We ran r²SCAN+rVV10 on the ligand transfer F* + SiCl4 → Cl* + SiFCl3, which hands Cl to the added Zr atom (originally bonded to 6 F; already with 1 Cl in place of as many F) on β-ZrF4(100) carrying one extra ZrF4 formula unit (surface area of 1.54 nm² per cell) and found that its Bader charge of the reacting Zr atom at the transition state is 2.74 e, its Bader charge of the reacting F atom at the transition state is -0.81 e, its Bader charge of the reacting Si atom at the transition state is 3.04 e and its Bader charge of the reacting Cl atom at the transition state is -0.66 e.